(0001) face of bare cobalt, ordered monolayer of the alcohol C4H10O (R-OH → RO* + ½ H2, R = butyl), areal density 4.76 nm⁻², 1-molecule supercell by r²SCAN+rVV10 on rev-vdW-DF2 geometries (remark: not checked against measurements; uncertain by about 0.2 μB) => change in the ferromagnetic slab's spin moment on coating 0.4 μB per molecule